Simulation summary

| compound | symmetry | method | remark | largest single-site spin moment (m_max) [Bohr magnetons] |
|---|---|---|---|---|
| Ca2NiN2 | I4/mmm | GGA-PBEsol | doubtful: it relaxed to a cell whose proportions differ from the given one's by over 8% | 0.943 |